compound  system  theory  remark  result
α-cristobalite SiO2(101) surface with 4.9 single silanol groups per nm²  band of the bend of CH bonded to two C (the 5th highest in wavenumber of 7 such; one mode per cell) at the reacting site after the step O-H* + SiPh(OMe)3 → O-SiPh(OMe)2* + MeOH, slab model with a cell area of 1.6 nm²  DFT (PBEsol)  not checked against measurements; the product may have lower forms; rough, from few k-points  IR intensity per cell summed over both in-plane directions 0.2 km/mol
otherwise H-covered Si(001)-2×1  reaction SiHCl* → Si* + HCl(g) (elimination from an adsorbed fragment; the group's Cl leaves with one of its own H atoms) bridging neighbouring atoms of two dimers in one row (Si and Si), 2.36 nm² cell  ωB97M-V//r²SCAN+rVV10  not checked against measurements; the reference surface relaxed to a lower form  reaction energy including product desorption 2.34 eV; E_rxn, adsorbed final state, no desorption 2.18 eV; energy of desorption of the gaseous product 0.16 eV
bare Mo(110)  MoCl5 adsorbed on a full inhibitor layer of pyrrole (bound by pyrrole → C4H4N* + ½ H2; 4.6 per nm²), less one molecule per cell,, 1.54 nm² cell  transition-state theory on optB88-vdW//r²SCAN+rVV10  not checked against measurements; the inhibitors move aside, over an unknown barrier; with estimated vibrations  Arrhenius activation energy for molecular desorption (400 °C) 2.94 eV; log10 of the rate coefficient for molecular desorption in s⁻¹ at 250 °C -10.3; log10 of the rate coefficient for molecular desorption in s⁻¹ at 400 °C -3.9; log10 of the rate coefficient for molecular desorption in s⁻¹ at 550 °C 0.1
amorphous InGaZnO4 (a-InGaZnO4)  Zn atom (bonded to 4 O; to 5 O without the defect; 2.38 Å from the defect) at an O vacancy holding one H (charge -1; as H on metal; the missing O was bonded to 2 In and 1 Zn; nearest metals In at 2.0 Å, In at 2.1 Å, Zn at 2.4 Å, Ga at 2.8 Å and Ga at 2.9 Å)  HSE06 on r²SCAN geometries  such values missed their lab check; a learned potential made the glass; metals trap two of the electrons, and in HSE06 such forms are almost never as stable as charge +1  ⁶⁷Zn quadrupolar coupling constant C_Q 37.1 MHz
clean Ru(0001) surface  inhibitor layer of ethanethiol (bound by EtSH → C2H5S* + ½ H2), 1.57 nm² periodic slab model  RPBE//r²SCAN+rVV10  r2SCAN+rVV10 missed its lab check on layers' densities and losses  reaction energy per molecule for raising the grafting density from 0 to 0.6 nm⁻² -1.64 eV; reaction energy per molecule for raising the grafting density from 0.6 to 1.3 nm⁻² -1.50 eV; reaction energy per molecule for raising the grafting density from 1.3 to 1.9 nm⁻² -1.28 eV; reaction energy per molecule for raising the grafting density from 1.9 to 2.5 nm⁻² -1.21 eV; reaction energy per molecule for raising the grafting density from 2.5 to 3.8 nm⁻² -1.11 eV; reaction energy per molecule for raising the grafting density from 3.8 to 4.4 nm⁻² -0.77 eV
H2S adsorbate on a clean amorphous HfO2 substrate  non-dissociative adsorption, θ = 0.84 nm⁻²  r²SCAN+rVV10  one small patch, and a learned potential made the glass; at best metastable, as a reacted form is lower in r2SCAN+rVV10  E_def(surface) 0.29 eV; ΔE_def of the adsorbate 0.06 eV; interaction energy between the deformed adsorbate and the deformed surface -1.47 eV; ΔEc,nl on adsorption (nonlocal dispersion term) -0.20 eV; change in zero-point vibrational energy on adsorption 0.08 eV; ω_max of the adsorbate (harmonic) 2639 cm⁻¹
β-Si3N4(0001) surface with 6.0 NH2/nm² and 6.0 NH/nm²  reaction N-H* + GaEt3 → N-GaEt2* + C2H6 (first ligand exchange), 1.50 nm² simulation cell  r²SCAN+rVV10  -  zero-point correction to Ea from the adsorbed state -0.13 eV; ZPE correction to the transition state energy, referenced to the separated reactants -0.07 eV; ZPE contribution to the adsorption energy of the precursor state before reaction 0.06 eV; ZPE(separated products) − ZPE(separated reactants) 0.01 eV
C at the Σ9 (114)[1-10] symmetric tilt grain boundary in fcc Cu  interstitial, 3.69 solute atoms/nm²  r²SCAN + Landauer transport  this method missed its lab check on pure metals' clean boundaries; a lower structure may exist; the solute changed the boundary's structure; may not be converged  excess specific resistance relative to the clean boundary 0.285 fΩ m²; RA product 0.403 fΩ m²; ⟨R⟩, average electron reflection probability 31.3 %; Landauer conductance per unit cross-sectional area 0.7776 ×10¹⁵ S/m²